Simulation summary

[GGA-PBEsol] rhombohedral ordered ZnS0.5Te0.5 in R3m, No. 160, neutral Zn monovacancy (V_Zn) (next to 3 S and 1 Te), periodic cell with 32 atoms: calculated widest gap near the Fermi level = 0.986 eV, calculated gap between filled and empty levels = 0.000 eV; vs measured: undoped ZnS0.5Te0.5 (alloy): band gap 2.36 eV
[HSE] triclinic NaCuZr2F11 (sodium copper zirconium fluoride) in P-1, No. 2: calculated gap between filled and empty levels = 5.089 eV, largest spin moment on one atom = 0.858 μB